Computed values

HSE06 on r²SCAN geometries predicts that an O atom (bonded to 1 In, 1 Ga and 2 Zn; to 1 In, 1 Ga and 1 Zn without the defect; 2.52 Å from the defect) at an O vacancy holding one H (charge +1; as H on metal; the missing O was bonded to 3 In and 1 Zn; nearest metals Zn at 2.1 Å, In at 2.1 Å, In at 2.6 Å, In at 2.8 Å and Ga at 3.0 Å) in amorphous InGaZnO4 (remark: such values missed their lab check; a learned potential made the glass; the structure isn't a minimum in HSE06) has a NQCC C_Q for ¹⁷O of 2.94 MHz.